Calculations on copper zirconium chloride (Cu₂ZrCl₆) (space group P1̄) with HSE06 hybrid DFT yield a calculated direct band gap of 2.86 eV.
With r2SCAN+rVV10, we obtain for K4GeSe4 (space group Pnma) a calculated direct band gap of 2.33 eV.
Calculations on Cs₃VO(CO₃)(O₂)₂ (space group Cm) with HSE06 hybrid DFT yield a calculated direct band gap of 4.21 eV.
With HSE06 hybrid DFT, we obtain for SrGaSiH (space group P3̄m1) a calculated direct band gap of 0.90 eV.
With HSE06 hybrid DFT, we obtain for lithium bismuth selenide (LiBiSe₂) (space group Fdd2) a calculated direct band gap of 1.06 eV.
Calculations on Pt2TeBr2 (space group I-4m2) with HSE06 hybrid DFT yield a calculated direct band gap of 2.21 eV.
Calculations on ScClF₂ (space group P4/mmm) with r2SCAN meta-GGA yield a calculated direct band gap of 4.38 eV.
With r2SCAN+rVV10, we obtain for MgAl₂Se₂S₂ (space group R3̄m) a calculated direct band gap of 2.88 eV.
Calculations on rubidium rhenium oxide (RbReO₄) (space group I4̄2m) with r2SCAN meta-GGA yield a calculated direct band gap of 4.70 eV.
With HSE06 hybrid DFT, we obtain for BaNdO(BO₃) (space group P6̄2m) (remark: 4f levels left out) a calculated direct band gap of 4.90 eV.
Calculations on RbGeF3 (space group R3m) with HSE06 hybrid DFT yield a calculated direct band gap of 5.35 eV.
Calculations on Ba3N2O2(OH)4 (space group P-1) with HSE06+D3 yield a calculated direct band gap of 4.62 eV, a ρ of 4.50 g/cm3 and an energy relative to competing phases of 90 meV atom⁻¹.
With HSE06 hybrid DFT, we obtain for Ti₂PoO₆ (space group P3̄1m) a calculated direct band gap of 2.79 eV, a ρ of 6.27 g/cm3 and an energy relative to competing phases of 18 meV atom⁻¹.
Calculations on bismuth bromide (BiBr₃) (space group P2₁/c) with HSE06 hybrid DFT yield a calculated direct band gap of 3.47 eV.
Calculations on NbNCl₂ (space group Imm2) with HSE06 hybrid DFT yield a calculated direct band gap of 1.83 eV.
With HSE06 hybrid DFT, we obtain for CsPbClF₂ (space group Cm) a calculated direct band gap of 4.60 eV.
With HSE06 hybrid DFT, we obtain for CsCr₂NS₂ (space group Pmm2) a calculated direct band gap of 1.20 eV.
With HSE06+D3, we obtain for LiCaBi (space group Pnma) a calculated direct band gap of 0.83 eV, a ρ of 5.96 g/cm3 and an energy relative to competing phases of -112 meV atom⁻¹.
Calculations on Mg₂H₂Se (space group P3̄m1) with HSE06 hybrid DFT yield a calculated direct band gap of 3.91 eV, a ρ of 3.07 g/cm3 and an energy relative to competing phases of 118 meV atom⁻¹.
With HSE06 hybrid DFT, we obtain for BaCaAs₂O₇ (space group P2₁/c) a calculated direct band gap of 5.82 eV.
Calculations on Ba₂ScAsO₆ (space group Fm3̄m) with r2SCAN meta-GGA yield a calculated direct band gap of 3.48 eV.
Calculations on Ca2TiGeO6 (space group P21/c) with HSE06 hybrid DFT yield a calculated direct band gap of 4.02 eV.
With HSE06 hybrid DFT, we obtain for matlockite-type BaClF a calculated direct band gap of 6.81 eV.
Calculations on cesium silver bromide (Cs₂Ag₃Br₇) (space group Pm) with HSE06 hybrid DFT yield a calculated direct band gap of 2.01 eV.